Simulation summary

Task: estimate the HSE06 result for K adatom defect on a suspended 1T-SnS2 monolayer (remark: such sites, shapes and spins missed their lab check).
Answer: z(K) − z(outer atomic plane), charge state q = -1 2.12 Å and K Bader charge, charge state -1 0.88 e